DFT results

DFT (r2SCAN) predicts that monoclinic Pd2Ni6Ge7Si in Pm, monoclinic (+1% biaxial strain in the (001) plane, other dimensions held) has an average nearest-neighbor distance of 2.362 angstrom, a minimum first-shell distance around Ni of 2.242 angstrom and a longest Ni bond length in the first coordination shell of 2.928 angstrom.
rev-vdW-DF2 gives a freestanding sheet of GeSb2Se2Te2 (+3.6% biaxial strain in its plane) an E_strain of 17.48 meV/atom and an average in-plane stress (tensile positive) of 3.494 N/m.